First-principles data

Compound	Space group	Case	Theory	Remark	Result
trigonal LaMnAsO6	P312	in the unit cell of LaMnSbO6	PBEsol+DMFT	-	max. long-lived d moment (PM state) 3.014 μB; max. instantaneous d moment 3.213 μB
orthorhombic Mo3B4	Immm	in the unit cell of Ta3B4	PBEsol+DMFT	-	max. long-lived d moment (PM state) 0.139 μB; max. instantaneous d moment 1.742 μB; quasi-particle mass in units of the bare band mass 1.105
stannite-type Cu2CoGeSe4	-	-	PBEsol+DMFT	-	max. long-lived d moment (PM state) 2.831 μB; max. instantaneous d moment 2.879 μB
hexagonal MnCuGa	P63/mmc	ε_biax = +2.4% in the (11-20) plane	PBEsol+DMFT	-	max. long-lived d moment (PM state) 3.385 μB; max. instantaneous d moment 3.564 μB
orthorhombic PdAu5	Cmmm	in the unit cell of NiAu5	PBEsol+DMFT	-	max. long-lived d moment (PM state) 0.014 μB; max. instantaneous d moment 0.612 μB; quasi-particle mass in units of the bare band mass 1.007
monoclinic Nb6C2ON3	Cm	-	PBEsol+DMFT	-	max. long-lived d moment (PM state) 0.082 μB; max. instantaneous d moment 1.633 μB; quasi-particle mass in units of the bare band mass 1.068
orthorhombic Ta3TiW4	Cmmm	-	PBEsol+DMFT	-	max. long-lived d moment (PM state) 0.150 μB; max. instantaneous d moment 1.576 μB; quasi-particle mass in units of the bare band mass 1.027
tetragonal Cu8Co	I4/mmm	-	PBEsol+DMFT	-	max. long-lived d moment (PM state) 1.250 μB; max. instantaneous d moment 1.678 μB; quasi-particle mass in units of the bare band mass 3.130
rhombohedral VTiCN	R-3m	-	PBEsol+DMFT	-	max. long-lived d moment (PM state) 0.223 μB; max. instantaneous d moment 1.752 μB; quasi-particle mass in units of the bare band mass 1.263
B2 NiMn	-	+4.5% strain along [111], no Poisson relaxation	PBEsol+DMFT	-	max. long-lived d moment (PM state) 3.714 μB; max. instantaneous d moment 3.832 μB
tetragonal VFe2Ni	P4/mmm	under 2.5 GPa pressure	PBEsol+DMFT	-	max. long-lived d moment (PM state) 0.876 μB; max. instantaneous d moment 1.985 μB; quasi-particle mass in units of the bare band mass 2.114
ZrHfNiSi3	Amm2	-	PBEsol+DMFT	-	max. long-lived d moment (PM state) 0.073 μB; max. instantaneous d moment 1.026 μB; quasi-particle mass in units of the bare band mass 1.091
orthorhombic CsVSe3	C2221	-	PBEsol+DMFT	-	max. long-lived d moment (PM state) 0.067 μB; max. instantaneous d moment 1.786 μB; quasi-particle mass in units of the bare band mass 1.057
cubic Ni4MnGe3	Im-3m	-	PBEsol+DMFT	not the ground state	max. long-lived d moment (PM state) 3.453 μB; max. instantaneous d moment 3.608 μB
monoclinic VWS2Se2	Cm	in the unit cell of MoWS2Se2	PBEsol+DMFT	-	max. long-lived d moment (PM state) 0.353 μB; max. instantaneous d moment 1.827 μB; quasi-particle mass in units of the bare band mass 1.256
rhombohedral Ti3Mg2	R-3m	ε_biax = -1.6% in the (0001) plane	PBEsol+DMFT	-	max. long-lived d moment (PM state) 0.635 μB; max. instantaneous d moment 1.839 μB; quasi-particle mass in units of the bare band mass 1.479
orthorhombic ordered Pd3In1.5Ga0.5Hf	Cmmm	-	PBEsol+DMFT	-	max. long-lived d moment (PM state) 0.012 μB; max. instantaneous d moment 0.760 μB; quasi-particle mass in units of the bare band mass 1.010
rhombohedral AuMnS2	R-3m	in the unit cell of AuCoS2	PBEsol+DMFT	-	max. long-lived d moment (PM state) 2.016 μB; max. instantaneous d moment 2.474 μB
rhombohedral PtNi2Si4	R-3m	-	PBEsol+DMFT	-	max. long-lived d moment (PM state) 0.024 μB; max. instantaneous d moment 0.970 μB; quasi-particle mass in units of the bare band mass 1.042
cubic IrPdSi	F-43m	-	PBEsol+DMFT	doubtful: differences from other cells or methods may come from unequal k-meshes, smearings or other settings	max. long-lived d moment (PM state) 0.014 μB; max. instantaneous d moment 0.785 μB; quasi-particle mass in units of the bare band mass 1.010
tetragonal Mg2YCo2	I4/mmm	-	PBEsol+DMFT	-	max. long-lived d moment (PM state) 0.679 μB; max. instantaneous d moment 1.470 μB; quasi-particle mass in units of the bare band mass 2.493
Ti3Au	P4/mmm	-	PBEsol+DMFT	-	max. long-lived d moment (PM state) 0.231 μB; max. instantaneous d moment 1.684 μB; quasi-particle mass in units of the bare band mass 1.223
hexagonal Ni3In2Ge	P6/mmm	-	PBEsol+DMFT	-	max. long-lived d moment (PM state) 0.070 μB; max. instantaneous d moment 0.996 μB; quasi-particle mass in units of the bare band mass 1.310
CaNb2O5	Pmmn	-	PBEsol+DMFT	-	max. long-lived d moment (PM state) 0.104 μB; max. instantaneous d moment 1.461 μB
tetragonal HfNb2N	P4/nmm	-	PBEsol+DMFT	-	max. long-lived d moment (PM state) 0.176 μB; max. instantaneous d moment 1.739 μB; quasi-particle mass in units of the bare band mass 1.104
tetragonal RhAl3	P4/nmm	-	PBEsol+DMFT	-	max. long-lived d moment (PM state) 0.055 μB; max. instantaneous d moment 1.093 μB; quasi-particle mass in units of the bare band mass 1.042
trigonal LiSrCuF6	P312	uniaxially strained by +2.25% along [1-100]	PBEsol+DMFT	-	max. long-lived d moment (PM state) 1.791 μB; max. instantaneous d moment 1.839 μB
MgV4InN2	P-6m2	-	PBEsol+DMFT	-	max. long-lived d moment (PM state) 0.335 μB; max. instantaneous d moment 1.908 μB; quasi-particle mass in units of the bare band mass 1.380
MnO	Cmc21	-3% biaxial strain in the (001) plane, other dimensions held	PBEsol+DMFT	-	max. long-lived d moment (PM state) 4.791 μB; max. instantaneous d moment 4.812 μB
tetragonal MnIn	P4/mmm	-	PBEsol+DMFT	-	max. long-lived d moment (PM state) 3.164 μB; max. instantaneous d moment 3.385 μB
orthorhombic CrAg5	Cmmm	-	PBEsol+DMFT	-	max. long-lived d moment (PM state) 4.610 μB; max. instantaneous d moment 4.655 μB
orthorhombic CuAsS	Pmn21	-	PBEsol+DMFT	-	max. long-lived d moment (PM state) 0.006 μB; max. instantaneous d moment 0.468 μB; quasi-particle mass in units of the bare band mass 1.006